We ran r2SCAN+rVV10 on W(NtBu)2(NMe2)2 adsorbed on bare Pd(111) (coverage 0.61 per nm², intact) and found that its deformation energy of the surface is 0.31 eV, its deformation energy of the adsorbate is 1.52 eV, its interaction energy of the deformed adsorbate and surface is -5.22 eV and its nonlocal dispersion term of the adsorption energy is -1.54 eV.
We ran r2SCAN+rVV10 on CF₂ on Ge(111) terminated by one Cl atom per surface Ge atom (coverage 0.80 per nm², intact) (remark: at best metastable, as a reacted form is lower in r2SCAN+rVV10) and found that its deformation energy of the surface is 0.00 eV, its deformation energy of the adsorbate is 0.00 eV, its interaction energy of the deformed adsorbate and surface is -0.15 eV, its nonlocal dispersion term of the adsorption energy is -0.09 eV, its zero-point energy change on adsorption is 0.02 eV and its highest harmonic wavenumber of the adsorbate is 1205 cm-1.
When WCl₅ adsorbed on fluorinated anatase TiO₂(101), with 5.2 terminal F and 5.2 bridging F per nm² (coverage 0.86 per nm², intact) is calculated with r2SCAN+rVV10 (remark: the gap nearly closes, so it's sensitive to the cell and method), the deformation energy of the surface is 0.64 eV, the deformation energy of the adsorbate is 0.46 eV, the interaction energy of the deformed adsorbate and surface is -2.09 eV, the nonlocal dispersion term of the adsorption energy is -0.45 eV, the zero-point energy change on adsorption is 0.03 eV and the highest harmonic wavenumber of the adsorbate is 414 cm-1.
We ran r2SCAN+rVV10 on pyridine adsorbed on Si(100)-(2×1), with one Br on each dimer atom (coverage 0.85 per nm², intact) and found that its deformation energy of the surface is 0.00 eV, its deformation energy of the adsorbate is 0.00 eV, its interaction energy of the deformed adsorbate and surface is -0.35 eV and its nonlocal dispersion term of the adsorption energy is -0.22 eV.
When MeOH adsorbed on bare tetragonal SrTiO3(001), TiO2-ended (coverage 0.83 per nm², intact) is calculated with r2SCAN+rVV10 (remark: the real surface's reconstruction is left out), the deformation energy of the surface is 0.12 eV, the deformation energy of the adsorbate is 0.02 eV, the interaction energy of the deformed adsorbate and surface is -1.27 eV, the nonlocal dispersion term of the adsorption energy is -0.18 eV, the zero-point energy change on adsorption is 0.07 eV and the highest harmonic wavenumber of the adsorbate is 3707 cm-1.
We ran r2SCAN+rVV10 on adsorbed OH on bare amorphous HfO₂ (coverage 0.84 per nm², intact) (remark: one small patch, and a learned potential made the glass) and found that its deformation energy of the surface is 2.29 eV, its deformation energy of the adsorbate is 0.01 eV, its interaction energy of the deformed adsorbate and surface is -4.36 eV, its nonlocal dispersion term of the adsorption energy is -0.09 eV, its zero-point energy change on adsorption is 0.13 eV and its highest harmonic wavenumber of the adsorbate is 3848 cm-1.
When MoF₆ adsorbate on a clean GaN(10-10) substrate (coverage 1.01 per nm², intact) is calculated with r2SCAN+rVV10, the deformation energy of the surface is 1.41 eV, the deformation energy of the adsorbate is 4.45 eV, the interaction energy of the deformed adsorbate and surface is -8.79 eV and the nonlocal dispersion term of the adsorption energy is -0.47 eV.
When MoO₂Cl₂ on AlN(0001) carrying F at a 3:4 ratio to the top Al atoms (coverage 1.00 per nm², intact) is calculated with r2SCAN+rVV10 (remark: the slab has an unscreened polarization field; a bond of the surface opens), the deformation energy of the surface is 1.28 eV, the deformation energy of the adsorbate is 0.53 eV, the interaction energy of the deformed adsorbate and surface is -4.94 eV, the nonlocal dispersion term of the adsorption energy is -0.38 eV, the zero-point energy change on adsorption is 0.06 eV and the highest harmonic wavenumber of the adsorbate is 947 cm-1.
When the RuCp2/Cu(100) adsorption system with no coadsorbates (coverage 0.99 per nm², intact) is calculated with r2SCAN+rVV10 (remark: partly dissociated, with a bond stretched by over 18%), the deformation energy of the surface is 0.14 eV, the deformation energy of the adsorbate is 5.55 eV, the interaction energy of the deformed adsorbate and surface is -6.74 eV and the nonlocal dispersion term of the adsorption energy is -0.94 eV.
We ran r2SCAN+rVV10 on CF adsorbed on bare cubic TaN(100), distorted (coverage 0.65 per nm², intact) (remark: distant slab atoms move, so it may depend on the cell's size; the thin slab distorts; the surface is metastable, as it has a lower form; at best metastable, as a reacted form is lower in r2SCAN+rVV10) and found that its deformation energy of the surface is 0.54 eV, its deformation energy of the adsorbate is 0.27 eV, its interaction energy of the deformed adsorbate and surface is -4.84 eV, its nonlocal dispersion term of the adsorption energy is -0.18 eV, its zero-point energy change on adsorption is 0.10 eV and its highest harmonic wavenumber of the adsorbate is 992 cm-1.
When SiH₂I₂ adsorbed on the clean β-Si₃N₄(0001) surface (coverage 0.67 per nm², intact) is calculated with r2SCAN+rVV10 (remark: the surface is metastable, as it has a lower form; at best metastable, as a reacted form is lower in r2SCAN+rVV10), the deformation energy of the surface is 0.28 eV, the deformation energy of the adsorbate is 0.07 eV, the interaction energy of the deformed adsorbate and surface is -1.82 eV, the nonlocal dispersion term of the adsorption energy is -0.46 eV, the zero-point energy change on adsorption is 0.02 eV and the highest harmonic wavenumber of the adsorbate is 2277 cm-1.
When F₂ adsorbed on hydroxylated bixbyite In₂O₃(111) with 3.4 × 10¹⁴ bridging OH per cm² (coverage 0.56 per nm², intact) is calculated with r2SCAN+rVV10 (remark: partly dissociated, with a bond stretched by over 18%; at best metastable, as a reacted form is lower in r2SCAN+rVV10), the deformation energy of the surface is 0.29 eV, the deformation energy of the adsorbate is 1.07 eV, the interaction energy of the deformed adsorbate and surface is -2.06 eV, the nonlocal dispersion term of the adsorption energy is -0.11 eV, the zero-point energy change on adsorption is 0.02 eV and the highest harmonic wavenumber of the adsorbate is 453 cm-1.
When Zn(C2H5)2 adsorbate on the bare Nb(110) surface (coverage 0.81 per nm², intact) is calculated with r2SCAN+rVV10 (remark: at best metastable, as a reacted form is lower in r2SCAN+rVV10), the deformation energy of the surface is 0.28 eV, the deformation energy of the adsorbate is 1.33 eV, the interaction energy of the deformed adsorbate and surface is -3.44 eV and the nonlocal dispersion term of the adsorption energy is -0.51 eV.
When SiH2(NEt2)2 adsorbed on bare hexagonal La2O3(0001) (coverage 0.62 per nm², intact) is calculated with r2SCAN+rVV10, the deformation energy of the surface is 0.50 eV, the deformation energy of the adsorbate is 1.91 eV, the interaction energy of the deformed adsorbate and surface is -4.35 eV and the nonlocal dispersion term of the adsorption energy is -0.82 eV.
When NF₃ adsorbate on the clean (111) surface of nickel (coverage 1.20 per nm², intact) is calculated with r2SCAN+rVV10 (remark: at best metastable, as a reacted form is lower in r2SCAN+rVV10), the deformation energy of the surface is 0.10 eV, the deformation energy of the adsorbate is 0.01 eV, the interaction energy of the deformed adsorbate and surface is -0.54 eV, the nonlocal dispersion term of the adsorption energy is -0.25 eV, the zero-point energy change on adsorption is 0.00 eV and the highest harmonic wavenumber of the adsorbate is 794 cm-1.
We ran r2SCAN+rVV10 on HBr adsorbate on a clean TiC(100) substrate (coverage 0.82 per nm², intact) (remark: at best metastable, as a reacted form is lower in r2SCAN+rVV10) and found that its deformation energy of the surface is 0.02 eV, its deformation energy of the adsorbate is 0.00 eV, its interaction energy of the deformed adsorbate and surface is -0.35 eV, its nonlocal dispersion term of the adsorption energy is -0.16 eV, its zero-point energy change on adsorption is 0.03 eV and its highest harmonic wavenumber of the adsorbate is 2581 cm-1.
When Hf(NEtMe)4 adsorbed on α-cristobalite SiO2(101) with 4.9 F per nm² (coverage 0.61 per nm², intact) is calculated with r2SCAN+rVV10, the deformation energy of the surface is 3.15 eV, the deformation energy of the adsorbate is 1.18 eV, the interaction energy of the deformed adsorbate and surface is -5.23 eV and the nonlocal dispersion term of the adsorption energy is -0.82 eV.